Calculated properties

compound  symmetry  case  functional  remark  result
orthorhombic CaMoO3  -  -  PBEsol+DMFT  -  largest lasting moment of a d shell in the paramagnet 0.820 μB; largest instantaneous moment of a d shell 1.858 μB
Sc2PBi(11-20) slab  R3m  film thickness 3.7 Å  HSE06  doubtful  electron affinity 3.80 eV
PdCuZnAl(110) slab  F-43m  film thickness 8.4 Å  PBEsol  -  surface energy 1.41 J/m2
Pd12Au3Sb  P4/mmm  neutral gold vacancy (V_Au) (site 1 of 2), relative to the pure elements, supercell of 32 atoms  PBEsol  -  formation energy 1.85 eV
Pt4Zn3Ga  C2/m  aluminum substitutional on gallium (Al_Ga), 1/4 substitution  HSE06  -  density of states within about 0.4 eV of the Fermi level 0.177 states/eV per atom
Be2SnSiSb2As2  P1  -  PBEsol  -  volume 23.0 Å³/atom
WMoS3Se  -  2D slab  r2SCAN  -  lattice constant a 3.219 Å; lattice constant b 5.567 Å; mean distance to the nearest neighbour 2.423 Å; height between the outermost atoms 3.263 Å; mean distance from S to its 3 nearest neighbours 2.409 Å
Ta2Nb5MoAsP7  Cm  small pair separation  r2SCAN  -  calculated gap between filled and empty levels 0.000 eV
La2PdSb2  P6_3mc  neutral palladium self-interstitial (Pd_i), supercell size: 40 atoms  HISS  -  density of states within about 0.4 eV of the Fermi level 0.110 states/eV per atom
Ga3P2As  C2/m  neutral gallium vacancy (V_Ga) (next to 1 Ga and 3 P), supercell size: 36 atoms  HSE06  -  calculated widest gap near the Fermi level 0.638 eV; calculated gap between filled and empty levels 0.000 eV
TiMo2Si5Ge  C2  -  PET-OMat-S (machine-learned potential)  -  formation energy -0.44 eV/atom
pyrite PtN2  -  sodium substitutional on platinum (Na_Pt), 1/8 substitution  r2SCAN-L  doubtful: the moment doesn't fit the electron count, so bands are partly filled on this k-mesh  net spin moment of the cell 0.652 μB; largest spin moment on one atom 0.046 μB
In5P3As2(11-20) slab  R-3m  film thickness 3.9 Å  r2SCAN+D4  doubtful: it includes the strain energy of another functional's geometry  surface energy 0.62 J/m2
Cu2ZnAlTe4  I-42m  -  HSEsol  -  density of states within about 0.4 eV of the Fermi level 0.362 states/eV per atom
La2AsSe  P4/mmm  neutral selenium self-interstitial (Se_i), relative to the pure elements, supercell of 32 atoms  r2SCAN+SOC  doubtful: it includes the strain energy of another functional's geometry  formation energy 0.88 eV
TiVMoCo(110) slab  F-43m  film thickness 8.4 Å  r2SCAN  -  density of states within about 0.2 eV of the Fermi level 0.839 states/eV per atom
Ag2CoAlF7  Imma  chlorine substitutional on fluorine (Cl_F) (next to 2 Co), 1/28 substitution  PBEsol  doubtful: two programs disagree under PBEsol  substitution energy 1.38 eV
Al4SeS3Cl4  P3m1  -  r2SCAN+D3(BJ)  -  shear modulus (Hill average) 15.39 GPa; Young's modulus (Hill average) 38.94 GPa; elastic constant C11 91.42 GPa; elastic constant C12 27.17 GPa; elastic constant C13 6.13 GPa; elastic constant C33 30.31 GPa
Mg5VO6  C2/m  -  PBEsol+DMFT  -  largest lasting moment of a d shell in the paramagnet 2.923 μB; largest instantaneous moment of a d shell 2.993 μB
ZrZn3  P6_3/mmc  -  HISS  -  density of states within about 0.2 eV of the Fermi level 0.332 states/eV per atom
Y2Rh3Cu  R-3m  -  HSE12  -  density of states within about 0.4 eV of the Fermi level 0.506 states/eV per atom
RbAgF2  R-3m  neutral rubidium vacancy (V_Rb), supercell size: 28 atoms  PBEsol  -  net spin moment of the cell 1 μB; largest spin moment on one atom 0.093 μB
FePdNi4(100) slab  C2/m  film thickness 11.3 Å  HSE06  -  work function 4.25 eV
In6Al2Sb5PAs2  Imm2  -  r2SCAN  -  mean distance from Sb to its 4 nearest neighbours 2.768 Å
W2STe3  Pm  -  LAK  -  density of states within about 0.4 eV of the Fermi level 0.188 states/eV per atom
Ca2Pd3  P4/mbm  -  MACE-MPA-0 (machine-learned potential)  without LO-TO splitting  highest zone-center phonon 232 cm-1
RuNi  P3m1  (11-20) surface, 3.9 Å film  PBEsol  -  work function 4.55 eV
FrRb2Ag3Sb2  R-3m  neutral Ar interstitial, 32-atom cell, from the pure elements  r2SCAN  -  formation energy 2.00 eV
Pt3Sn4(110) slab  C2/m  film thickness 8.0 Å  optB88-vdW  -  density of states within about 0.2 eV of the Fermi level 0.526 states/eV per atom
PdAl  P2_13  -  LDA  doubtful  density of states within about 0.2 eV of the Fermi level 0.250 states/eV per atom
RhPtPd2Ga2  Pmc21  (110) surface, 7.2 Å film  PET-MAD-S 1.6 (machine-learned potential)  -  surface energy 1.86 J/m2
La5P4S  C2/m  selenium substitutional on phosphorus (Se_P) (site 1 of 2), 1/12 substitution  LDA  doubtful: it includes the strain energy of another functional's geometry  substitution energy -1.19 eV